First-principles data

orthorhombic Y₄AsTe₃ (No. 65) | r2SCAN+rVV10 | ρ 6.05 g/cm3 | formation energy with respect to competing phases 18 meV/atom | cohesive energy of the solid 5.16 eV per atom | N(E_F) 0.42 per eV per atom